Crystal, Symmetry, Method, Average altermagnetic spin splitting (HSE06) [eV]
V₁₂Si₅O₂₄, C2, hybrid DFT (HSE06), 0.037